Computed values

Sr2Rh3Ir (R-3m) / r2SCAN / volume-specific absorption cross-section σ_abs/V of a small sphere in H₂O (400–700 nm) 19 μm²/μm³ / volume-specific absorption cross-section σ_abs/V of a small sphere in H₂O (700–1350 nm) 3.2 μm²/μm³
Pd4Pt5Cu (P4/mmm) / r2SCAN / spectral reflectance R(λ) at 450 nm 68 % / spectral reflectance R(λ) at 550 nm 73 % / spectral reflectance R(λ) at 633 nm 77 % / spectral reflectance R(λ) at 650 nm 77 %
LaScMgGa (F-43m) / r2SCAN / spectral reflectance R(λ) at 450 nm 56 % / spectral reflectance R(λ) at 550 nm 57 % / spectral reflectance R(λ) at 633 nm 59 % / spectral reflectance R(λ) at 650 nm 59 %
Nb-Pd-In compound NbPd4In (C2/m) / r2SCAN / ωp 4.38 eV / rms Fermi velocity ⟨v_F²⟩^(1/2) 4.99 ×10⁵ m/s / resistivity–mean free path product (ρλ) 13.8 ×10⁻¹⁶ Ω m² / smallest intraband plasma frequency 3.52 eV / maximum plasma frequency 5.16 eV / ρ × λ (best axis) 9.96 ×10⁻¹⁶ Ω m²